AuCaZn3 (Cmcm), (110) facet, 10.2 Å film by SevenNet-0 (machine-learned potential) → surface energy γ 0.61 J m⁻²
Ga2MgSrZn (I-4m2), (100) facet, 6.5 Å film by r2SCAN → surface energy γ 1.01 J m⁻²
HfNb2Si2Zr (I4mm), (100) facet, 7.6 Å film by rev-vdW-DF2 (remark: doubtful: it includes the strain energy of another functional's geometry) → surface energy γ 2.61 J m⁻²
Ca3Ge2In3Pd (P-62m), (10-10) facet, 12.6 Å film by optB88-vdW (remark: doubtful: it includes the strain energy of another functional's geometry) → surface energy γ 0.92 J m⁻²
CoNi2Sn4 (C2/m), (110) facet, 11.3 Å film by HSE06 (remark: doubtful: it includes the strain energy of another functional's geometry) → surface energy γ 1.28 J m⁻²
AsHf4P2Sb (P-6m2), (11-20) facet, 5.6 Å film by r2SCAN → surface energy γ 1.67 J m⁻²
Cd2Th (P6/mmm), (10-11) facet, 13.3 Å film by r²SCAN+SOC → surface energy γ 0.98 J m⁻²
AlGa2Ni4Y (R-3m), (11-20) facet, 8.0 Å film by PBEsol → surface energy γ 1.72 J m⁻²
Al5Ga (P-6m2), (11-20) facet, 5.7 Å film by optB88-vdW (remark: doubtful: it includes the strain energy of another functional's geometry) → surface energy γ 0.85 J m⁻²
Co3Mo (Pmmn), (100) facet, 6.0 Å film by optPBE-vdW (remark: doubtful: it includes the strain energy of another functional's geometry) → surface energy γ 2.65 J m⁻²
NbSb4V (Cm), (010) facet, 3.6 Å film by r2SCAN → surface energy γ 0.89 J m⁻²
Al5Ni (P4/mmm), (110) facet, 3.9 Å film by r2SCAN → surface energy γ 1.34 J m⁻²